Calculated properties

Formula	Symmetry	Functional	Mean electronic relative permittivity	Long-wavelength refractive index (mean over directions)
K₃BrCl₂F₆	#12	r2SCAN	2.166	1.472
Rb₂CaMgSb₂	#115	AK13	5.197	2.280